Calculated properties

We ran PBE+U+D3(BJ) on Zr3TiO8 (Pmm2) and found that its calculated direct band gap is 3.246 eV.
When CuPt-ordered Ga2PAs (R3m) (+1% biaxial strain in the (0001) plane) is calculated with LDA (VWN), the calculated direct band gap is 0.730 eV. Experimentally, GaP0.5As0.5 (alloy, F-43m) has a smallest direct gap of 2.04 eV (polycrystal, 1e+17 carriers per cm³, 300 K, electroreflectance).